Calculated properties

compound	system	functional	remark	result
an adlayer of CH3O on Al-terminated Al3Ta(110)	1.4 nm² cell	rev-vdW-DF2	not checked against measurements	mean formation energy per adsorbate (0.7 per nm², against CH4(g), H2O(g) and H2(g)) -0.44 eV; mean formation energy per adsorbate (2.9 per nm², against CH4(g), H2O(g) and H2(g)) -0.50 eV; mean formation energy per adsorbate (4.3 per nm², against CH4(g), H2O(g) and H2(g)) -0.43 eV; mean formation energy per adsorbate (5.7 per nm², against CH4(g), H2O(g) and H2(g)) -0.38 eV; mean formation energy per adsorbate (7.2 per nm², against CH4(g), H2O(g) and H2(g)) -0.30 eV; mean formation energy per adsorbate (8.6 per nm², against CH4(g), H2O(g) and H2(g)) -0.22 eV
adlayer of acac on Si-terminated CoSi2(111)	1.12 nm² cell, acac: acetylacetonate	RPBE//rev-vdW-DF2	not checked against measurements; the surface itself rearranges	mean formation energy per adsorbate (3.6 per nm², against CH4(g), H2O(g) and H2(g)) 6.93 eV
Si adlayer on the Co(0001) surface	slab area 0.85 × 10⁻¹⁴ cm² per cell	rev-vdW-DF2	not checked against measurements; at best metastable in rev-vdW-DF2	mean formation energy per adsorbate (16.5 per nm², against SiH4(g) and H2(g)) -0.65 eV
OH* on Al/Co-terminated CoAl(110)	slab area 0.91 × 10⁻¹⁴ cm² per cell	rev-vdW-DF2	not checked against measurements	mean formation energy per adsorbate (1.1 per nm², against H2O(g) and H2(g)) -0.86 eV; mean formation energy per adsorbate (4.4 per nm², against H2O(g) and H2(g)) -0.97 eV
overlayer of CH3C on Si-terminated NiSi2(111)	slab area 1.15 × 10⁻¹⁴ cm² per cell	RPBE//rev-vdW-DF2	not checked against measurements	mean formation energy per adsorbate (0.9 per nm², against CH4(g) and H2(g)) 3.09 eV
CH adsorbed on Pt(111)	slab area 1.29 × 10⁻¹⁴ cm² per cell	r2SCAN+rVV10//rev-vdW-DF2	the surface itself rearranges	mean formation energy per adsorbate (9.3 per nm², against CH4(g) and H2(g)) 1.20 eV; mean formation energy per adsorbate (11.7 per nm², against CH4(g) and H2(g)) 1.37 eV; mean formation energy per adsorbate (12.4 per nm², against CH4(g) and H2(g)) 1.41 eV
SiCl adsorbed on Mo(110)	slab area 1.12 × 10⁻¹⁴ cm² per cell	RPBE//rev-vdW-DF2	at best metastable in rev-vdW-DF2	mean formation energy per adsorbate (0.9 per nm², against SiH4(g), HCl(g) and H2(g)) -2.03 eV; mean formation energy per adsorbate (12.5 per nm², against SiH4(g), HCl(g) and H2(g)) -0.70 eV
Br-covered NbSi2(10-12) surface with Si termination (atomic Br adlayer)	slab area 1.53 × 10⁻¹⁴ cm² per cell	r2SCAN+rVV10//rev-vdW-DF2	not checked against measurements	mean formation energy per adsorbate (0.7 per nm², against Br2(g)) -2.20 eV; mean formation energy per adsorbate (2.6 per nm², against Br2(g)) -2.22 eV; mean formation energy per adsorbate (3.9 per nm², against Br2(g)) -2.19 eV; mean formation energy per adsorbate (5.2 per nm², against Br2(g)) -2.12 eV
an adlayer of SiCl on Si-terminated tetragonal WSi2(112)	1.24 nm² cell	optB88-vdW//rev-vdW-DF2	not checked against measurements; the surface itself rearranges; may be far too high, as forms that rebuild the surface were set aside	mean formation energy per adsorbate (4.8 per nm², against SiH4(g), HCl(g) and H2(g)) -1.24 eV
adlayer of acac on Ni-terminated δ-Ni2Si(100) (axes b < a < c)	1.57 nm² cell, acac: acetylacetonate	rev-vdW-DF2	not checked against measurements; lies above a mixture of thinner and denser layers in rev-vdW-DF2	mean formation energy per adsorbate (2.5 per nm², against CH4(g), H2O(g) and H2(g)) 4.27 eV
CH3O overlayer on ScSi(010) (mixed Sc/Si termination, c < a < b)	slab area 1.16 × 10⁻¹⁴ cm² per cell	rev-vdW-DF2	not checked against measurements	mean formation energy per adsorbate (0.9 per nm², against CH4(g), H2O(g) and H2(g)) -0.69 eV; mean formation energy per adsorbate (2.6 per nm², against CH4(g), H2O(g) and H2(g)) -0.69 eV
layer of N adatoms on tetragonal MoSi2(110) with Mo/Si termination	slab area 1.25 × 10⁻¹⁴ cm² per cell	optB88-vdW//rev-vdW-DF2	not checked against measurements; the surface itself rearranges; at best metastable in rev-vdW-DF2; lies above a mixture of thinner and denser layers in rev-vdW-DF2; may be far too high, as forms that rebuild the surface were set aside	mean formation energy per adsorbate (11.2 per nm², against N2(g)) -0.55 eV